## ZrIrAs (P4/nmm)
optB88-vdW results
mean density of states in a window of roughly ±0.4 eV centred on E$_{F}$: 0.650 states/eV per atom

## CuCrO$_{4}$ (Cmcm)
DFT (PBEsol) results
remark: doubtful: this method may have relaxed the cell to another structure than the given one
mean density of states in a window of roughly ±0.4 eV centred on E$_{F}$: 0.425 states/eV per atom